Computed values

- bare Mo(110) surface, surface Mo atom (bonded to 10 Mo, and to 2 C of the adsorbate; 0.1 Å above the adsorbate-free surface's top heavy atom) beside intact adsorbed RuCp2, surface coverage 0.89 nm⁻²: r2SCAN+rVV10 (remark: partly dissociated, with a bond stretched by over 18%) shortest bond length Mo-Mo 2.64 Å, longest bond length Mo-Mo 3.17 Å, shortest bond length Mo-C (to the adsorbate) 2.28 Å, longest bond length Mo-C (to the adsorbate) 2.54 Å